VPF [No. 65] by DFT (PBEsol) (remark: not the ground state) => mass density 3.943 g/cm³, ⟨dNN⟩ 2.117 Å, cell parameter a 6.903 Å, b-axis lattice constant 8.461 Å, c lattice constant 2.911 Å, V-site bond distance averaged over the first neighbor shell 2.026 Å
PbSnGe2 [No. 115], (110) biaxial strain, ε∥ = -1.5%, ε⊥ = 0 by PW91 => total energy per atom referenced to zero strain 3.885 meV atom⁻¹, mean in-plane normal stress in the tension-positive convention -1.408 GPa